Simulation summary

We ran DFT (PBE) on a sheet of Mo2SeTe3 (-1% uniaxial strain along a shortest lattice vector) and found that its lateral strain ε_lat (in-plane) is 0.222 %.

We ran DFT (PBE) on a sheet of HfZrSn4S12 (+4% uniaxial strain along a shortest lattice vector) and found that its lateral strain ε_lat (in-plane) is -1.091 %.

When an ultrathin sheet of PTeAsSe2 (uniaxial ΔL/L0 = +3% along the in-plane direction orthogonal to a shortest lattice vector) is calculated with DFT (PBE), the lateral strain ε_lat (in-plane) is -0.368 %.

When a sheet of Mo2SSe3 (-3% uniaxial strain along a shortest lattice vector) is calculated with DFT (PBEsol), the lateral strain ε_lat (in-plane) is 0.617 %.